DFT results

crystal & space group & functional & Th mass concentration at the RPA equilibrium volume [g/cm³] \\
\hline
Th2BeSi3 & Fmmm & derived from the RPA on the volume (on r²SCAN's orbitals) & 6.64 \\
thorium monosilicide & Cmcm & derived from the RPA on the volume (on r²SCAN's orbitals) & 7.97 \\
thorium thallium carbide (Th$_{3}$TlC) & Pm$\bar{3}$m & derived from the RPA on the volume (on r²SCAN's orbitals) & 8.66 \\